optB88-vdW//r2SCAN+rVV10 run on amorphous SiO2 with 4.1 OH per nm², reaction [C6H6N]* + MoO2Cl2 → Cl* + [C6H6N]MoO2Cl at a full inhibitor layer of aniline (bound by aniline + OH* → C6H6N* + H2O; 3.4 per nm²), less one molecule per cell,, 1.45 nm² cell (remark: not checked against measurements; one patch of a glass that a learned potential made; the slab has a lower form) finished: ETS relative to the separated reactants = 0.71 eV, transition-state energy relative to the adsorbed state = 1.52 eV, reaction energy from the separated reactants to the adsorbed products = -0.12 eV, ΔE, separated reactants → separated products = 0.84 eV
transition-state theory on r2SCAN+rVV10 run on bare W(110) surface, tetrakis(dimethylamido)hafnium adsorbed on a full inhibitor layer of butanethiol (bound by BuSH → C4H9* + S* + ½ H2; 2.7 per nm²), less one molecule per cell,, lateral cell area 1.48 nm², under 10 Pa of gas (remark: not checked against measurements; the inhibitors move aside, over an unknown barrier; with estimated vibrations) finished: log10 θeq of the intact molecule at 250 °C, neglecting reactions = -7.6